Calculated properties

We ran PBE on a L1₁-ordered PtCu(10-10) slab (5.5 Å slab) and found that its γ_surf is 1.79 J m⁻².